Simulation summary

crystal	space group	method	tuned short-range Fock exchange fraction α [%]	quadratic spread of the Wannier function used to tune the functional [Å²]
mercury beryllium telluride HgBeTe₂	I4̄2d, no. 122	an optimally tuned hybrid (PBE-based)	30.2	4.20
Zn₂Ge₃O₈	P4₃32, no. 212	an optimally tuned hybrid (PBE-based)	27.3	0.87
magnesium zinc tin oxide MgZnSnO₄	P4₃22, no. 95	an optimally tuned hybrid (PBE-based)	29.0	0.92
strontium osmium hydride Sr₂OsH₆	Fm3̄m, no. 225	an optimally tuned hybrid (PBE-based)	19.5	2.39
rubidium tin telluride Rb₂Sn₂Te₃	C2/c, no. 15	an optimally tuned hybrid (PBE-based)	28.1	3.61
thallium gallium selenide TlGaSe₂	I4/mcm, no. 140	an optimally tuned hybrid (PBE-based)	27.1	3.36
silver magnesium tin selenide Ag₂MgSnSe₄	I4̄, no. 82	an optimally tuned hybrid (PBE-based)	32.7	2.43
pyrochlore La₂Zr₂O₇	-	an optimally tuned hybrid (PBE-based)	24.9	1.34
CaTe₂O₅	P2₁/c, no. 14	an optimally tuned hybrid (PBE-based)	28.2	0.98
orthorhombic Cu₂CdGeS₄	-	an optimally tuned hybrid (PBE-based)	25.2	4.10